Calculations on a C atom (bonded to 1 H at 1.08 Å and 3 Si at 1.85 to 1.86 Å; bonded to the added H; 3.9 Å into the 4H-SiC from the interface at the Si face (0001) of 4H-SiC) at a Si vacancy with added 3 H (charge -1; 3.4 Å into the 4H-SiC from the interface at the Si face (0001) of 4H-SiC) in a stack of SiO2/4H-SiC stack with (0001) and (000-1) interfaces with HSE06 ΔSCF (remark: atoms' shifts narrowly missed their lab check; one small model of the interface) yield a ΔEB(C 1s) relative to the same atom in the defect-free system of -0.50 eV.
With DFT-LDA, we obtain for MgBr2 on ZrSe2 (antiparallel heterobilayer, AbC AcB → AbC BaC sliding) (sites lettered from the bottom, anions in capitals, strained to a common lattice) (remark: not checked against measurements) a lattice parameter of 3.726 angstrom, a change in the electrostatic potential rise from the vacuum below to the vacuum above of -91.0 mV, a 2D switchable OOP polarization (half the absolute change in dipole moment per area) of 0.403 pC/m, an interlayer sliding barrier, starting from the AbC AcB stacking of 19.30 meV per unit cell, an interlayer sliding barrier per area (AbC AcB start) of 1.605 meV Å⁻² and an interlayer sliding barrier, starting from the AbC BaC stacking of 5.56 meV per unit cell.